{"compound": "amorphous In-Zn oxide (In:Zn = 1:5)", "system": "Zn atom (bonded to 4 O; 3.59 Å from the defect) (the lower in coupling of 2 such) at an O vacancy (charge +2; the missing O was bonded to 1 In and 3 Zn; nearest metals Zn at 2.4 Å, Zn at 2.5 Å, Zn at 2.7 Å, Zn at 3.1 Å and In at 3.1 Å)", "method": "HSE06 on r2SCAN geometries", "remark": "such values missed their lab check; a learned potential made the glass; includes a lasting rearrangement of the glass", "quadrupole coupling C_Q of ⁶⁷Zn [MHz]": 13.7}